{"formula": "a-Hf-Zr-O-N (cation ratio Hf:Zr = 79:21, N/(N+O) = 0.07)", "xc": "r2SCAN+rVV10", "remark": "a learned potential made the glass", "dielectric constant (electronic part)": 4.71, "static dielectric constant (electronic + ionic)": 22.7}
{"formula": "a-Si0.34C0.3N0.36:H (50 at.% H, ρ = 1.943 g/cm³)", "xc": "r2SCAN+rVV10", "remark": "a learned potential made the glass", "dielectric constant (electronic part)": 3.44, "static dielectric constant (electronic + ionic)": 5.46}
{"formula": "a-Pb0.45Nb0.27Hf0.2Bi0.08Ox", "xc": "r2SCAN+rVV10", "remark": "a learned potential made the glass", "dielectric constant (electronic part)": 4.90, "static dielectric constant (electronic + ionic)": 26.4}
{"formula": "a-HfLaSiOx (Hf:La:Si = 78:14:8)", "xc": "r2SCAN+rVV10", "remark": "a learned potential made the glass", "dielectric constant (electronic part)": 4.09, "static dielectric constant (electronic + ionic)": 19.8}
{"formula": "amorphous As19Ge6Se75", "xc": "r2SCAN+rVV10", "remark": "a learned potential made the glass", "dielectric constant (electronic part)": 7.34, "static dielectric constant (electronic + ionic)": 9.93}
{"formula": "a-Si0.49Al0.17B0.17Ca0.17Ox", "xc": "r2SCAN+rVV10", "remark": "a learned potential made the glass", "dielectric constant (electronic part)": 2.43, "static dielectric constant (electronic + ionic)": 6.36}
{"formula": "a-HfPbOx (Hf:Pb = 93:7)", "xc": "r2SCAN+rVV10", "remark": "a learned potential made the glass", "dielectric constant (electronic part)": 4.48, "static dielectric constant (electronic + ionic)": 20.0}
{"formula": "a-Ta0.64Zr0.26Al0.1Ox", "xc": "r2SCAN+rVV10", "remark": "a learned potential made the glass", "dielectric constant (electronic part)": 4.32, "static dielectric constant (electronic + ionic)": 19.6}
{"formula": "a-Ta0.5Ti0.4Bi0.1Ox", "xc": "r2SCAN+rVV10", "remark": "a learned potential made the glass", "dielectric constant (electronic part)": 4.84, "static dielectric constant (electronic + ionic)": 24.5}
{"formula": "a-ZrTaOx (Zr:Ta = 78:22)", "xc": "r2SCAN+rVV10", "remark": "a learned potential made the glass", "dielectric constant (electronic part)": 4.69, "static dielectric constant (electronic + ionic)": 23.9}
{"formula": "amorphous Si77Ca23 oxide", "xc": "r2SCAN+rVV10", "remark": "a learned potential made the glass", "dielectric constant (electronic part)": 2.38, "static dielectric constant (electronic + ionic)": 5.65}
{"formula": "amorphous Al84Si16 oxide", "xc": "r2SCAN+rVV10", "remark": "a learned potential made the glass", "dielectric constant (electronic part)": 2.68, "static dielectric constant (electronic + ionic)": 8.00}
{"formula": "a-Ge–Sb–Te–Se (22 at.% Ge, 10 at.% Sb, 29 at.% Te and 39 at.% Se)", "xc": "r2SCAN+rVV10", "remark": "a learned potential made the glass", "dielectric constant (electronic part)": 10.2, "static dielectric constant (electronic + ionic)": 17.4}
{"formula": "a-Hf0.52Al0.32Zr0.16Ox", "xc": "r2SCAN+rVV10", "remark": "a learned potential made the glass", "dielectric constant (electronic part)": 3.99, "static dielectric constant (electronic + ionic)": 16.5}
{"formula": "a-In0.48Zn0.26Zr0.26Ox", "xc": "r2SCAN+rVV10", "remark": "a learned potential made the glass", "dielectric constant (electronic part)": 4.40, "static dielectric constant (electronic + ionic)": 17.9}
{"formula": "amorphous tin germanium oxide (Ge/(Sn+Ge) = 0.2)", "xc": "r2SCAN+rVV10", "remark": "a learned potential made the glass", "dielectric constant (electronic part)": 4.17, "static dielectric constant (electronic + ionic)": 14.8}
{"formula": "a-Sn-In-O (cation ratio Sn:In = 80:20)", "xc": "r2SCAN+rVV10", "remark": "a learned potential made the glass", "dielectric constant (electronic part)": 4.31, "static dielectric constant (electronic + ionic)": 15.1}
{"formula": "a-Si0.47Y0.31Al0.22Ox", "xc": "r2SCAN+rVV10", "remark": "a learned potential made the glass", "dielectric constant (electronic part)": 2.86, "static dielectric constant (electronic + ionic)": 9.71}
{"formula": "a-Al-Ca-Si-O-N (cation ratio Al:Ca:Si = 66:20:14, N/(N+O) = 0.17)", "xc": "r2SCAN+rVV10", "remark": "a learned potential made the glass", "dielectric constant (electronic part)": 3.00, "static dielectric constant (electronic + ionic)": 8.95}
{"formula": "a-ZrBaOx (Zr:Ba = 79:21)", "xc": "r2SCAN+rVV10", "remark": "a learned potential made the glass", "dielectric constant (electronic part)": 4.22, "static dielectric constant (electronic + ionic)": 20.3}
{"formula": "a-Pb0.5Bi0.3Ba0.2Ox", "xc": "r2SCAN+rVV10", "remark": "a learned potential made the glass", "dielectric constant (electronic part)": 4.88, "static dielectric constant (electronic + ionic)": 18.9}
{"formula": "a-B0.611C0.084N0.305:H (5 at.% H, ρ = 2.771 g/cm³)", "xc": "r2SCAN+rVV10", "remark": "a learned potential made the glass", "dielectric constant (electronic part)": 8.22, "static dielectric constant (electronic + ionic)": 13.0}
{"formula": "a-Y0.36Zr0.35La0.29Ox", "xc": "r2SCAN+rVV10", "remark": "a learned potential made the glass", "dielectric constant (electronic part)": 4.27, "static dielectric constant (electronic + ionic)": 22.5}
{"formula": "amorphous Si74Zr16B10 oxide", "xc": "r2SCAN+rVV10", "remark": "a learned potential made the glass", "dielectric constant (electronic part)": 2.43, "static dielectric constant (electronic + ionic)": 5.31}
{"formula": "a-Zr0.61Ta0.33Nb0.06Ox", "xc": "r2SCAN+rVV10", "remark": "a learned potential made the glass", "dielectric constant (electronic part)": 4.57, "static dielectric constant (electronic + ionic)": 22.5}
{"formula": "amorphous Ge25Si11Se64", "xc": "r2SCAN+rVV10", "remark": "a learned potential made the glass", "dielectric constant (electronic part)": 6.09, "static dielectric constant (electronic + ionic)": 8.74}
{"formula": "a-Si-La-Al-O-N (cation ratio Si:La:Al = 83:10:7, N/(N+O) = 0.62)", "xc": "r2SCAN+rVV10", "remark": "a learned potential made the glass", "dielectric constant (electronic part)": 3.66, "static dielectric constant (electronic + ionic)": 9.26}
{"formula": "IGTO glass (Sn:In:Ga = 38:35:27)", "xc": "r2SCAN+rVV10", "remark": "a learned potential made the glass", "dielectric constant (electronic part)": 4.21, "static dielectric constant (electronic + ionic)": 15.2}
{"formula": "a-Zr0.41Ti0.25La0.23Sr0.11Ox", "xc": "r2SCAN+rVV10", "remark": "a learned potential made the glass", "dielectric constant (electronic part)": 4.40, "static dielectric constant (electronic + ionic)": 22.0}
{"formula": "amorphous hafnium silicon oxide (Si/(Hf+Si) = 0.26)", "xc": "r2SCAN+rVV10", "remark": "a learned potential made the glass", "dielectric constant (electronic part)": 3.67, "static dielectric constant (electronic + ionic)": 13.5}
{"formula": "amorphous zinc indium gallium oxide (Zn0.55In0.24Ga0.21O1.225)", "xc": "r2SCAN+rVV10", "remark": "a learned potential made the glass", "dielectric constant (electronic part)": 4.14, "static dielectric constant (electronic + ionic)": 13.0}
{"formula": "a-Al-Ba-Si-O-N (cation ratio Al:Ba:Si = 62:20:18, N/(N+O) = 0.34)", "xc": "r2SCAN+rVV10", "remark": "a learned potential made the glass", "dielectric constant (electronic part)": 3.34, "static dielectric constant (electronic + ionic)": 10.4}